| Crystal | Symmetry | Case | lab value | Functional | Result |
|---|---|---|---|---|---|
| NbTe<sub>3</sub> | P2<sub>1</sub>/m | - | - | rev-vdW-DF2 | crystal density 7.25 g/cm3; energy relative to the most stable decomposition products 58 meV per atom; DOS at E<sub>F</sub> 0.41 per eV per atom |
| Ga<sub>2</sub>Nb<sub>2</sub>Ti<sub>3</sub>C<sub>4</sub> | R-3m | spin-restricted | - | r²SCAN | crystal density 6.19 g/cm3; cohesive energy E<sub>c</sub> 6.49 eV atom⁻¹; DOS at E<sub>F</sub> 0.282 per eV per atom |
| PaPbF<sub>7</sub> | P2<sub>1</sub>/m | - | - | r²SCAN | crystal density 7.01 g/cm3; energy relative to the most stable decomposition products -65 meV per atom; cohesive energy E<sub>c</sub> 5.28 eV atom⁻¹ |
| Ga<sub>3</sub>NiCo<sub>2</sub> | P-3m1 | - | - | r²SCAN | crystal density 9.03 g/cm3; cohesive energy E<sub>c</sub> 4.02 eV atom⁻¹; DOS at E<sub>F</sub> 0.309 per eV per atom |
| potassium vanadium trioxide | Pbcm | - | density = 2.9 g/cm³ (orthorhombic, directly measured) | r²SCAN | crystal density 2.93 g/cm3; energy relative to the most stable decomposition products -19 meV per atom; cohesive energy E<sub>c</sub> 5.35 eV atom⁻¹ |
| PtMg<sub>2</sub> | I4/mcm | - | - | r²SCAN | crystal density 7.23 g/cm3; energy relative to the most stable decomposition products -18 meV per atom; cohesive energy E<sub>c</sub> 3.78 eV atom⁻¹; DOS at E<sub>F</sub> 0.23 per eV per atom |
| BaScSi | P4/nmm | no spin | - | GGA-PBE | crystal density 3.99 g/cm3; cohesive energy E<sub>c</sub> 4.01 eV atom⁻¹; DOS at E<sub>F</sub> 1.19 per eV per atom |
| titania | I-42d | - | TiO2 (phase not stated): cohesive energy = 6.45 eV per atom (heats of formation); TiO2 (rutile, P42/mnm): density = 4.26 g/cm³ (white pigment) | r2SCAN+rVV10 | crystal density 1.91 g/cm3; energy relative to the most stable decomposition products 211 meV per atom; cohesive energy E<sub>c</sub> 6.71 eV atom⁻¹ |
| Sn<sub>3</sub>VTi<sub>4</sub> | P-31m | - | - | r²SCAN | crystal density 6.69 g/cm3; cohesive energy E<sub>c</sub> 4.48 eV atom⁻¹; DOS at E<sub>F</sub> 0.67 per eV per atom |
| Pt<sub>3</sub>Zr<sub>3</sub>Lu<sub>2</sub> | Cmcm | - | - | r²SCAN | crystal density 12.18 g/cm3; cohesive energy E<sub>c</sub> 6.34 eV atom⁻¹; DOS at E<sub>F</sub> 1.043 per eV per atom |
| Ca<sub>3</sub>NaN | P6<sub>3</sub>/mmc | - | - | r2SCAN+rVV10 | crystal density 1.75 g/cm3; energy relative to the most stable decomposition products 46 meV per atom; cohesive energy E<sub>c</sub> 3.03 eV atom⁻¹; DOS at E<sub>F</sub> 0.47 per eV per atom |
| GaRhSr | P4/nmm | - | - | r2SCAN+rVV10 | crystal density 6.15 g/cm3; energy relative to the most stable decomposition products -46 meV per atom; cohesive energy E<sub>c</sub> 4.28 eV atom⁻¹; DOS at E<sub>F</sub> 0.22 per eV per atom |